Calculated properties

Within r²SCAN, Mg5NiIn (P4/mmm) (+0.75% biaxial strain in the (001) plane) is found to have a N(E) within ~0.2 eV of E_F of 0.378 states/eV per atom and a mean in-plane stress (negative in compression) of 0.524 GPa. Ca4Pd3Zn (Pmm2) (on the lattice of Ca4Cu3Zn) was studied in AM05, where its N(E) within ~0.2 eV of E_F equals 0.467 states/eV per atom. Within HSE06, Mo3Ti (Immm) is found to have a N(E) within ~0.2 eV of E_F of 0.567 states/eV per atom. Within r²SCAN, Ir2Rh3Ag (P3m1) is found to have a N(E) within ~0.2 eV of E_F of 1.240 states/eV per atom. Within BEEF-vdW, khatyrkite (CuAl2) (+1.2% biaxial strain in the (100) plane) is found to have a N(E) within ~0.2 eV of E_F of 0.344 states/eV per atom. Within HISS, Cr7Ge (Pm-3) (+1% biaxial strain in the (111) plane) is found to have a N(E) within ~0.2 eV of E_F of 0.465 states/eV per atom, a strain energy of 1.364 meV/atom and a mean in-plane stress (negative in compression) of 1.952 GPa. MoV2CrN4 (P-3m1) (+1% biaxial strain in the (0001) plane) was studied in r²SCAN, where its N(E) within ~0.2 eV of E_F equals 0.365 states/eV per atom, its strain energy equals 3.898 meV/atom and its mean in-plane stress (negative in compression) equals 7.264 GPa. Within PBEsol, Co4Ga3Al (R-3m) (at 1.5 GPa) is found to have a N(E) within ~0.2 eV of E_F of 0.638 states/eV per atom. Within GAM, CdGeS2 (P4/mmm) (on the lattice of MgGeS2) is found to have a N(E) within ~0.2 eV of E_F of 0.042 states/eV per atom, a VRH shear modulus G of 42.23 GPa, a Hill Young's modulus E_H of 108.2 GPa, a C11 of 136.8 GPa, a C12 of 66.77 GPa and a C13 of 42.85 GPa. Within rMS-RPBEl, Mn2YGeSi (I4mm) is found to have a N(E) within ~0.2 eV of E_F of 0.522 states/eV per atom, a spin polarization near the Fermi level of -36.87 % and a maximum local spin moment of 2.183 Bohr magnetons. Within HSE06, Fe2In3 (P-3m1) is found to have a N(E) within ~0.2 eV of E_F of 0.186 states/eV per atom, a spin polarization near the Fermi level of -6.38 % and a maximum local spin moment of 2.799 Bohr magnetons. Within r²SCAN, kotulskite (PdTe) (P63/mmc) (+2.25% shear strain between [1-100] and [0001]) is found to have a N(E) within ~0.2 eV of E_F of 0.502 states/eV per atom, a mean Fermi velocity ⟨v_F⟩ of 5.903 10⁵ m/s, a strain energy of 0.572 meV/atom and a stress in shear of 0.368 GPa.